Simulation summary

InGaZnO4 (amorphous, low density, 5.24 g/cm³), In atom (neighbours O at 2.10, 2.14, 2.16, 2.18 and 2.18 Å; nearest metal Ga at 3.36 Å; 3.1 Å from the defect) at interstitial H (charge 0; as H on metal; nearest metals In at 2.3 Å, Ga at 3.1 Å, In at 3.1 Å, Zn at 3.2 Å and In at 3.2 Å) by r2SCAN (remark: a learned potential made the glass; this form is never the stable one in HSE06) → net s spin on the atom (in its PAW sphere) -0.002 electrons, net p spin on the atom (in its PAW sphere) -0.002 electrons, net d spin on the atom (in its PAW sphere) 0.000 electrons
amorphous Ga2O3, H atom (neighbours Ga at 1.61 Å (which has 3 O), Ga at 2.16 Å (3 O); nearest O at 2.60 and 2.69 Å) at an O vacancy holding one H (charge 0; as H on metal; the missing O was bonded to 3 Ga; nearest metals Ga at 1.8 Å, Ga at 1.9 Å, Ga at 2.1 Å, Ga at 3.1 Å and Ga at 3.3 Å) by r2SCAN (remark: a learned potential made the glass; this form is never the stable one in HSE06) → net s spin on the atom (in its PAW sphere) 0.028 electrons
amorphous In-Ga-Zn oxide (In:Ga:Zn = 1:1:2), In atom (neighbours O at 2.07, 2.11 and 2.17 Å; nearest metal Zn at 2.95 Å; 1.64 Å from the defect) with the most spin in its sphere at an O vacancy (charge +1; the missing O was bonded to 1 In, 1 Ga and 2 Zn; nearest metals In at 1.6 Å, Zn at 2.3 Å, Zn at 2.5 Å, Ga at 2.7 Å and Zn at 3.5 Å) by r2SCAN (remark: a learned potential made the glass; this form is never the stable one in HSE06) → net s spin on the atom (in its PAW sphere) 0.162 electrons, net p spin on the atom (in its PAW sphere) 0.114 electrons, net d spin on the atom (in its PAW sphere) -0.007 electrons
amorphous In-Ga-Zn oxide (In:Ga:Zn = 1:3:6), Ga atom (neighbours O at 1.84, 1.85 and 1.93 Å; nearest metal Zn at 2.99 Å; 1.85 Å from the defect) with the most spin in its sphere at an O vacancy (charge +1; the missing O was bonded to 2 Ga and 2 Zn; nearest metals Ga at 1.8 Å, Zn at 1.9 Å, Ga at 2.4 Å, Zn at 2.4 Å and Ga at 3.5 Å) by r2SCAN (remark: a learned potential made the glass; this form is never the stable one in HSE06) → net s spin on the atom (in its PAW sphere) 0.128 electrons, net p spin on the atom (in its PAW sphere) 0.114 electrons, net d spin on the atom (in its PAW sphere) 0.004 electrons
amorphous ternary oxide containing indium and gallium in a mole ratio of 1 to 2, In atom (neighbours O at 2.07, 2.11, 2.12 and 2.35 Å; nearest metal Ga at 3.20 Å; 2.1 Å from the defect) at an O vacancy (charge +1; the missing O was bonded to 2 In and 1 Ga; nearest metals Ga at 1.9 Å, In at 2.1 Å, In at 2.7 Å, Ga at 3.5 Å and Ga at 3.5 Å) by r2SCAN (remark: a learned potential made the glass; this form is never the stable one in HSE06) → net s spin on the atom (in its PAW sphere) 0.049 electrons, net p spin on the atom (in its PAW sphere) 0.055 electrons, net d spin on the atom (in its PAW sphere) 0.007 electrons
amorphous In-Ga-Zn oxide (In:Ga:Zn = 3:1:2), In atom (neighbours O at 2.03, 2.04, 2.08, 2.24 and 2.30 Å; nearest metal Zn at 3.01 Å; 5.35 Å from the defect) at an O vacancy (charge +1; the missing O was bonded to 1 In, 1 Ga and 2 Zn; nearest metals Ga at 1.9 Å, Zn at 2.0 Å, Zn at 2.4 Å, In at 2.6 Å and In at 3.4 Å) by HSE06 on r2SCAN geometries (remark: a learned potential made the glass; this form is never the stable one in HSE06) → net s spin on the atom (in its PAW sphere) 0.002 electrons, net p spin on the atom (in its PAW sphere) 0.001 electrons, net d spin on the atom (in its PAW sphere) 0.000 electrons
a-InGaZnO (In:Ga:Zn = 2:3:1), Ga atom (neighbours O at 1.82, 1.86, 1.86 and 1.86 Å; nearest metal In at 3.04 Å; 4.83 Å from the defect) at an O vacancy (charge +1; the missing O was bonded to 1 In, 2 Ga and 1 Zn; nearest metals Ga at 1.8 Å, Ga at 2.3 Å, In at 2.3 Å, Zn at 2.8 Å and Ga at 3.4 Å) by LAK on r2SCAN geometries (remark: a learned potential made the glass; this form is never the stable one in HSE06) → net s spin on the atom (in its PAW sphere) 0.002 electrons, net p spin on the atom (in its PAW sphere) 0.003 electrons, net d spin on the atom (in its PAW sphere) 0.001 electrons
amorphous Ga-Zn oxide (Ga:Zn = 1:5), O atom (neighbours Ga at 1.84 Å (which has 3 O), Zn at 1.92 Å (3 O), Zn at 1.94 Å (4 O); 2.8 Å from the defect) at an O vacancy (charge +1; the missing O was bonded to 1 Ga and 3 Zn; nearest metals Ga at 1.8 Å, Zn at 2.3 Å, Zn at 2.3 Å, Zn at 2.4 Å and Zn at 3.5 Å) by r2SCAN (remark: a learned potential made the glass; this form is never the stable one in HSE06) → net s spin on the atom (in its PAW sphere) 0.006 electrons, net p spin on the atom (in its PAW sphere) 0.097 electrons
a-InGaZnO (In:Ga:Zn = 2:1:2), O atom (neighbours Ga at 1.86 Å (which has 4 O), Zn at 1.94 Å (3 O), Zn at 2.05 Å (4 O), Zn at 2.06 Å (4 O); 2.91 Å from the defect) at an O vacancy (charge +1; the missing O was bonded to 2 In and 2 Zn; nearest metals Zn at 1.8 Å, Zn at 1.9 Å, In at 2.2 Å, In at 2.6 Å and Ga at 3.3 Å) by LAK on r2SCAN geometries (remark: a learned potential made the glass; it may ionize in a larger cell; this form is never the stable one in HSE06) → net s spin on the atom (in its PAW sphere) 0.007 electrons, net p spin on the atom (in its PAW sphere) 0.049 electrons
amorphous ternary oxide containing gallium and zinc in a mole ratio of 1 to 2, O atom (neighbours Ga at 1.85 Å (which has 3 O), Ga at 1.97 Å (6 O), Zn at 2.02 Å (4 O), Zn at 2.12 Å (4 O); 3.33 Å from the defect) at an O vacancy holding one H (charge 0; as H on metal; the missing O was bonded to 2 Ga and 1 Zn; nearest metals Zn at 1.9 Å, Ga at 2.0 Å, Ga at 2.0 Å, Zn at 2.5 Å and Ga at 3.3 Å) by HSE06 on r2SCAN geometries (remark: a learned potential made the glass; it may ionize in a larger cell; this form is never the stable one in HSE06) → net s spin on the atom (in its PAW sphere) 0.005 electrons, net p spin on the atom (in its PAW sphere) 0.044 electrons
amorphous In-Ga-Zn oxide (In:Ga:Zn = 3:1:1), O atom (neighbours Zn at 1.85 Å (which has 4 O), Zn at 1.93 Å (4 O), In at 2.12 Å (6 O); 2.59 Å from the defect) at interstitial H (charge 0; as H on metal; nearest metals Zn at 1.7 Å, In at 1.9 Å, In at 3.4 Å, In at 3.5 Å and Zn at 3.6 Å) by r2SCAN (remark: a learned potential made the glass; the structure isn't a minimum in HSE06; this form is never the stable one in HSE06) → net s spin on the atom (in its PAW sphere) 0.004 electrons, net p spin on the atom (in its PAW sphere) 0.113 electrons
a-InGaZnO (In:Ga:Zn = 4:1:1), In atom (neighbours O at 2.07, 2.08, 2.12, 2.24 and 2.34 Å; nearest metal Zn at 3.00 Å; 2.47 Å from the defect) at an O vacancy holding one H (charge 0; as H on metal; the missing O was bonded to 2 In, 1 Ga and 1 Zn; nearest metals Zn at 1.9 Å, In at 1.9 Å, Zn at 2.7 Å, In at 2.7 Å and In at 3.5 Å) by HSE06 on r2SCAN geometries (remark: a learned potential made the glass; it may ionize in a larger cell; this form is never the stable one in HSE06) → net s spin on the atom (in its PAW sphere) 0.002 electrons, net p spin on the atom (in its PAW sphere) 0.002 electrons, net d spin on the atom (in its PAW sphere) 0.001 electrons
amorphous In-Zn oxide (In:Zn = 1:5), In atom (neighbours O at 2.06, 2.13, 2.18, 2.18 and 2.19 Å; nearest metal Zn at 2.94 Å; 4.95 Å from the defect) at an O vacancy (charge +1; the missing O was bonded to 1 In and 3 Zn; nearest metals Zn at 1.3 Å, Zn at 1.7 Å, Zn at 2.3 Å, In at 2.6 Å and Zn at 3.3 Å) by LAK on r2SCAN geometries (remark: a learned potential made the glass; it may ionize in a larger cell; this form is never the stable one in HSE06) → net s spin on the atom (in its PAW sphere) 0.003 electrons, net p spin on the atom (in its PAW sphere) 0.002 electrons, net d spin on the atom (in its PAW sphere) 0.001 electrons
amorphous In-Ga-Zn oxide (In:Ga:Zn = 1:1:4), Ga atom (neighbours O at 1.85, 1.86 and 1.87 Å; nearest metal Zn at 2.90 Å; 1.76 Å from the defect) with the most spin in its sphere at an O vacancy holding one H (charge 0; as H on metal; the missing O was bonded to 1 Ga and 2 Zn; nearest metals Ga at 1.8 Å, Zn at 1.9 Å, Zn at 2.1 Å, Zn at 3.2 Å and Zn at 3.2 Å) by r2SCAN (remark: a learned potential made the glass; this form is never the stable one in HSE06) → net s spin on the atom (in its PAW sphere) 0.099 electrons, net p spin on the atom (in its PAW sphere) 0.109 electrons, net d spin on the atom (in its PAW sphere) 0.007 electrons
amorphous ternary oxide containing gallium and zinc in a mole ratio of 1 to 1, O atom (neighbours Ga at 1.89 Å (which has 4 O), Zn at 1.96 Å (3 O), Zn at 1.99 Å (4 O), Zn at 2.31 Å (4 O); 3.2 Å from the defect) at an O vacancy (charge +1; the missing O was bonded to 2 Ga and 1 Zn; nearest metals Zn at 1.9 Å, Ga at 2.1 Å, Ga at 2.3 Å, Ga at 3.2 Å and Zn at 3.2 Å) by LAK on r2SCAN geometries (remark: a learned potential made the glass; it may ionize in a larger cell; this form is never the stable one in HSE06) → net s spin on the atom (in its PAW sphere) 0.007 electrons, net p spin on the atom (in its PAW sphere) 0.031 electrons
a-InGaZnO (In:Ga:Zn = 10:1:1), In atom (neighbours O at 2.05, 2.08 and 2.08 Å; nearest metal In at 3.21 Å; 3.77 Å from the defect) with the most spin in its sphere at an O vacancy holding one H (charge 0; as H on metal; the missing O was bonded to 3 In; nearest metals In at 2.1 Å, In at 2.1 Å, In at 3.1 Å, In at 3.7 Å and Ga at 3.7 Å) by r2SCAN (remark: a learned potential made the glass; it may ionize in a larger cell; this form is never the stable one in HSE06) → net s spin on the atom (in its PAW sphere) 0.150 electrons, net p spin on the atom (in its PAW sphere) 0.066 electrons, net d spin on the atom (in its PAW sphere) 0.000 electrons
amorphous ternary oxide containing indium and gallium in a mole ratio of 1 to 5, Ga atom (neighbours O at 1.84, 1.88, 1.92 and 1.92 Å; nearest metal Ga at 2.99 Å; 1.81 Å from the defect) at an O vacancy (charge +1; the missing O was bonded to 3 Ga; nearest metals Ga at 1.8 Å, Ga at 1.8 Å, Ga at 2.1 Å, Ga at 3.6 Å and Ga at 3.7 Å) by LAK on r2SCAN geometries (remark: a learned potential made the glass; this form is never the stable one in HSE06) → net s spin on the atom (in its PAW sphere) 0.006 electrons, net p spin on the atom (in its PAW sphere) 0.006 electrons, net d spin on the atom (in its PAW sphere) 0.007 electrons
amorphous ternary oxide containing indium and gallium in a mole ratio of 1 to 1, In atom (neighbours O at 2.02, 2.05, 2.17, 2.28 and 2.49 Å; nearest metal Ga at 3.18 Å; 1.97 Å from the defect) at an O vacancy (charge +1; the missing O was bonded to 3 In; nearest metals In at 2.0 Å, In at 2.1 Å, In at 2.5 Å, Ga at 3.4 Å and In at 3.4 Å) by LAK on r2SCAN geometries (remark: a learned potential made the glass; this form is never the stable one in HSE06) → net s spin on the atom (in its PAW sphere) 0.016 electrons, net p spin on the atom (in its PAW sphere) 0.024 electrons, net d spin on the atom (in its PAW sphere) 0.014 electrons
a-InGaZnO (In:Ga:Zn = 1:2:1), In atom (neighbours O at 2.14, 2.15, 2.22 and 2.30 Å; nearest metal Zn at 2.96 Å; 2.39 Å from the defect) with the most spin in its sphere at an O vacancy (charge +1; the missing O was bonded to 3 In and 1 Ga; nearest metals In at 2.4 Å, In at 2.4 Å, In at 2.6 Å, Ga at 2.9 Å and Zn at 3.1 Å) by LAK on r2SCAN geometries (remark: a learned potential made the glass; it may ionize in a larger cell; this form is never the stable one in HSE06) → net s spin on the atom (in its PAW sphere) 0.173 electrons, net p spin on the atom (in its PAW sphere) 0.044 electrons, net d spin on the atom (in its PAW sphere) -0.003 electrons
In2O3 in the amorphous phase, In atom (neighbours O at 2.12, 2.14, 2.18, 2.21, 2.22 and 2.29 Å; nearest metal In at 3.00 Å; 4.63 Å from the defect) at an O vacancy holding one H (charge 0; as H on metal; the missing O was bonded to 3 In; nearest metals In at 1.6 Å, In at 2.1 Å, In at 2.4 Å, In at 3.1 Å and In at 3.8 Å) by HSE06 on r2SCAN geometries (remark: a learned potential made the glass; this form is never the stable one in HSE06) → net s spin on the atom (in its PAW sphere) 0.003 electrons, net p spin on the atom (in its PAW sphere) 0.003 electrons, net d spin on the atom (in its PAW sphere) 0.002 electrons
amorphous In-Ga-Zn oxide (In:Ga:Zn = 5:1:3), O atom (neighbours In at 2.16 Å (which has 4 O), In at 2.17 Å (5 O), In at 2.23 Å (6 O), In at 2.23 Å (6 O); 3.74 Å from the defect) at an O vacancy (charge +1; the missing O was bonded to 4 In; nearest metals In at 2.0 Å, In at 2.3 Å, In at 2.4 Å, In at 2.6 Å and In at 3.7 Å) by LAK on r2SCAN geometries (remark: a learned potential made the glass; it may ionize in a larger cell; this form is never the stable one in HSE06) → net s spin on the atom (in its PAW sphere) 0.004 electrons, net p spin on the atom (in its PAW sphere) 0.045 electrons
amorphous ternary oxide containing gallium and zinc in a mole ratio of 5 to 1, Ga atom (neighbours O at 1.81, 1.83 and 1.86 Å; nearest metal Ga at 2.76 Å; 1.86 Å from the defect) at an O vacancy (charge +1; the missing O was bonded to 3 Ga; nearest metals Ga at 1.5 Å, Ga at 1.9 Å, Ga at 2.2 Å, Ga at 3.2 Å and Ga at 3.6 Å) by LAK on r2SCAN geometries (remark: a learned potential made the glass; this form is never the stable one in HSE06) → net s spin on the atom (in its PAW sphere) 0.049 electrons, net p spin on the atom (in its PAW sphere) 0.077 electrons, net d spin on the atom (in its PAW sphere) 0.016 electrons
amorphous In-Ga oxide (In:Ga = 3:1), In atom (neighbours O at 2.03, 2.03, 2.10 and 2.13 Å; nearest metal Ga at 3.12 Å; 5.31 Å from the defect) at an O vacancy (charge +1; the missing O was bonded to 2 In and 1 Ga; nearest metals Ga at 2.0 Å, In at 2.3 Å, In at 2.4 Å, Ga at 2.9 Å and In at 3.5 Å) by r2SCAN (remark: a learned potential made the glass; it may ionize in a larger cell; this form is never the stable one in HSE06) → net s spin on the atom (in its PAW sphere) 0.007 electrons, net p spin on the atom (in its PAW sphere) 0.001 electrons, net d spin on the atom (in its PAW sphere) 0.001 electrons
amorphous ternary oxide containing gallium and zinc in a mole ratio of 2 to 1, Ga atom (neighbours O at 1.84, 1.86 and 1.88 Å; nearest metal Zn at 2.62 Å; 2.4 Å from the defect) with the most spin in its sphere at an O vacancy holding one H (charge 0; as H on metal; the missing O was bonded to 2 Ga and 1 Zn; nearest metals Zn at 1.8 Å, Ga at 1.8 Å, Ga at 2.4 Å, Ga at 3.0 Å and Ga at 3.3 Å) by r2SCAN (remark: a learned potential made the glass; this form is never the stable one in HSE06) → net s spin on the atom (in its PAW sphere) 0.087 electrons, net p spin on the atom (in its PAW sphere) 0.091 electrons, net d spin on the atom (in its PAW sphere) 0.015 electrons
a-InGaZnO (In:Ga:Zn = 1:4:1), O atom (neighbours Ga at 1.87 Å (which has 3 O), Ga at 1.89 Å (4 O), In at 2.21 Å (5 O); 2.8 Å from the defect) at an O vacancy (charge +1; the missing O was bonded to 3 Ga; nearest metals Ga at 1.7 Å, Ga at 2.1 Å, Ga at 2.4 Å, Ga at 3.4 Å and In at 3.6 Å) by r2SCAN (remark: a learned potential made the glass; this form is never the stable one in HSE06) → net s spin on the atom (in its PAW sphere) 0.005 electrons, net p spin on the atom (in its PAW sphere) 0.032 electrons